Ta2S3(001) surface in P2_1/m, #11, slab: large; r2SCAN; r2SCAN-calculated hydrogen adsorption energy ΔE_H -0.40 eV
Pt4Zn3Ga in I4/mmm, (114) surface, slab: large; r2SCAN; r2SCAN-calculated hydrogen adsorption energy ΔE_H -0.39 eV; r2SCAN-calculated sulfur adsorption energy ΔE_S -1.257 eV; E_ads(H) − E_ads(S) (r2SCAN) 0.87 eV
Pd13Te2(010) surface in P-1, #2; r2SCAN; r2SCAN-calculated hydrogen adsorption energy ΔE_H -0.67 eV; r²SCAN adsorption energy of OOH 3.693 eV; difference in adsorption energy (H minus OOH) at the r2SCAN level -4.36 eV
Ti3CO3 in P21/m, (001) surface; r2SCAN; r2SCAN-calculated hydrogen adsorption energy ΔE_H 0.036 eV
Co6Sn2B(111) surface in Fm-3m, #225; r2SCAN; r2SCAN-calculated hydrogen adsorption energy ΔE_H -0.835 eV; r²SCAN adsorption energy of CO -2.00 eV; difference in adsorption energy (H minus CO) at the r2SCAN level 1.16 eV
Ti2NbC3 in Pnma, (010) surface; r2SCAN; r2SCAN-calculated hydrogen adsorption energy ΔE_H -0.19 eV; r²SCAN adsorption energy of OH -0.085 eV; difference in adsorption energy (H minus OH) at the r2SCAN level -0.11 eV
Mn4FeGe(310) surface in Cm, #8, slab: large; r2SCAN; r2SCAN-calculated hydrogen adsorption energy ΔE_H -0.84 eV; r2SCAN-calculated chlorine adsorption energy ΔE_Cl -1.90 eV; E_ads(H) − E_ads(Cl) (r2SCAN) 1.06 eV
BaIn6 in P4/nbm, #125; r2SCAN (remark: +0.09 eV and +0.23 eV on other faces); r2SCAN-calculated hydrogen adsorption energy ΔE_H -0.13 eV
V2MnSi6(001) surface in C222, #21; r2SCAN; r2SCAN-calculated hydrogen adsorption energy ΔE_H -0.335 eV
Y3CBi(110) surface in Cmmm, #65; r2SCAN; r2SCAN-calculated hydrogen adsorption energy ΔE_H -1.01 eV
CuSnPTe in R3m, (01-12) surface; r2SCAN; r2SCAN-calculated hydrogen adsorption energy ΔE_H -0.92 eV
FeNiCuGe2(112) surface in Pmma, #51; r2SCAN; r2SCAN-calculated hydrogen adsorption energy ΔE_H 0.01 eV
Nb4B3C2(010) surface in Cmcm, #63; r2SCAN; r2SCAN-calculated hydrogen adsorption energy ΔE_H 0.21 eV
Pd5PtSi(001) surface in P4/mmm, #123, slab: large; r2SCAN; r2SCAN-calculated hydrogen adsorption energy ΔE_H -0.84 eV; r2SCAN-calculated sulfur adsorption energy ΔE_S -3.022 eV; E_ads(H) − E_ads(S) (r2SCAN) 2.18 eV
DyPd4P3(102) surface in P4/mmm, #123; r2SCAN; r2SCAN-calculated hydrogen adsorption energy ΔE_H -0.04 eV; r²SCAN adsorption energy of CH3 0.56 eV; difference in adsorption energy (H minus CH3) at the r2SCAN level -0.60 eV
Hf2MoTl(001) surface in P4/mmm, #123; r2SCAN; r2SCAN-calculated hydrogen adsorption energy ΔE_H -0.88 eV; r2SCAN-calculated nitrogen adsorption energy ΔE_N -2.98 eV; E_ads(H) − E_ads(N) (r2SCAN) 2.09 eV
Ta5Ga2C3 in R-3m, (01-12) surface; r2SCAN; r2SCAN-calculated hydrogen adsorption energy ΔE_H -0.249 eV
Zr5Co4Ni(001) surface in P4/mmm, #123; r2SCAN; r2SCAN-calculated hydrogen adsorption energy ΔE_H -0.83 eV; r2SCAN-calculated sulfur adsorption energy ΔE_S -4.09 eV; E_ads(H) − E_ads(S) (r2SCAN) 3.26 eV
Ti11O14(10-1) surface in C2/m, #12; r2SCAN; r2SCAN-calculated hydrogen adsorption energy ΔE_H -0.032 eV
TiIrBe2 in Fm-3m, #225; r2SCAN (remark: −1.06 eV and −0.94 eV on other faces); r2SCAN-calculated hydrogen adsorption energy ΔE_H -0.68 eV
CrB-type NbB in Cmcm, (010) surface; r2SCAN; r2SCAN-calculated hydrogen adsorption energy ΔE_H -0.992 eV
LaMn2P2(001) surface in I4/mmm, #139; r2SCAN; r2SCAN-calculated hydrogen adsorption energy ΔE_H -0.98 eV; r2SCAN-calculated oxygen adsorption energy ΔE_O -2.87 eV; E_ads(H) − E_ads(O) (r2SCAN) 1.89 eV
Cu3Si in P6_3/mmc, #194; r2SCAN; r2SCAN-calculated hydrogen adsorption energy ΔE_H -0.05 eV; r2SCAN-calculated oxygen adsorption energy ΔE_O 0.20 eV; E_ads(H) − E_ads(O) (r2SCAN) -0.25 eV
Ta2C(111) surface in Pbcn, #60; r2SCAN; r2SCAN-calculated hydrogen adsorption energy ΔE_H -1.29 eV; r2SCAN-calculated chlorine adsorption energy ΔE_Cl -3.00 eV; E_ads(H) − E_ads(Cl) (r2SCAN) 1.71 eV
Ta8Ir(110) surface in I4/mmm, #139; r2SCAN; r2SCAN-calculated hydrogen adsorption energy ΔE_H -1.17 eV
FeGa3 in P42/mnm, (111) surface; r2SCAN; r2SCAN-calculated hydrogen adsorption energy ΔE_H -0.62 eV
Ta4MoC4(001) surface in I4/m, #87; r2SCAN; r2SCAN-calculated hydrogen adsorption energy ΔE_H -0.45 eV; r2SCAN-calculated sulfur adsorption energy ΔE_S -3.10 eV; E_ads(H) − E_ads(S) (r2SCAN) 2.65 eV
HfRh3B in Pm-3m; r2SCAN (remark: −1.19 eV on another face); r2SCAN-calculated hydrogen adsorption energy ΔE_H -0.512 eV
VRu4Si3(100) surface in P4/mmm, #123; r2SCAN; r2SCAN-calculated hydrogen adsorption energy ΔE_H -0.744 eV
Fe9Co7(110) surface in Pm-3m, #221; r2SCAN; r2SCAN-calculated hydrogen adsorption energy ΔE_H -0.66 eV; r2SCAN-calculated sulfur adsorption energy ΔE_S -2.51 eV; E_ads(H) − E_ads(S) (r2SCAN) 1.86 eV
MgPdAu4(100) surface in C2/m, #12, slab: large; r2SCAN; r2SCAN-calculated hydrogen adsorption energy ΔE_H -0.079 eV; r²SCAN adsorption energy of CO -1.05 eV; difference in adsorption energy (H minus CO) at the r2SCAN level 0.97 eV
Mn2ZnN(001) surface in Cmcm, #63, slab: large; r2SCAN; r2SCAN-calculated hydrogen adsorption energy ΔE_H -0.50 eV; r2SCAN-calculated nitrogen adsorption energy ΔE_N -0.26 eV; E_ads(H) − E_ads(N) (r2SCAN) -0.24 eV